Calculated properties

Crystal  Case  Theory  Remark  Result
Si–N bond cleavage in Si(NH2)2F-NHSiH3 (silicon nitride cluster model) via acid hydrolysis with aqueous H3O⁺  2 further explicit waters, etchant at 1 mol/L, associative path  DLPNO-CCSD(T)/CBS//B3LYP-D4 plus ωB97M-V/SMD solvation  this method missed its lab check; the change with temperature is unreliable; probably overstates the barrier, as another protonated group would leave first; another path, with a much lower barrier, may be taken instead; ωB97M-V's Si-N barriers are far below those from measured etch rates  common logarithm of the transition-state theory (TST) rate per bond per second in 1 molar etchant at 80 °C 4.4; common logarithm of the transition-state theory (TST) rate per bond per second in 1 molar etchant at 160 °C 5.7
freestanding HfO2 membrane with (100) faces and 6 cation layers, derived from the polar oIII polymorph (Pca2_1)  polar axis c, with 4 H2O taken up on each face per 25 Å² cell  HSE06 on r2SCAN+rVV10 geometries  the same calculation in r2SCAN+rVV10 missed its lab check  E_surf (mean of both faces, relative to the crystal and free H2O at 0 K) -0.73 J/m²; ΔE per adsorbed H2O with respect to the clean film (negative when adsorption is favored) -0.890 eV
the intermediate in the aqueous cleavage of the Ti-N bond of Ti(OOH)(OH)2-NHTi(OH)3 (a cluster model of titanium nitride in peroxide) by H2O2 (keeping its O-O bond)  3 further explicit waters, etchant at 1 mol/L, a path on which the metal first binds the new group; at this point: with the bond whole and a new group other than water on the metal  ωB97M-V/SMD//B3LYP-D4  -  Ti-N WBO (bond to leaving group) 0.50; intrinsic atomic orbital partial charge on the central titanium atom 1.45 e; intrinsic atomic orbital (IAO) charge of the departing nitrogen -0.94 e
single ruthenium adatom at the Cu-substituted A step (square microfacet) of Ru(0001), Cu in every third edge site  -  DFT (PBEsol)  the added element's arrangement is assumed  total-energy difference, adatom at the base of the step minus adatom on the terrace -1.109 eV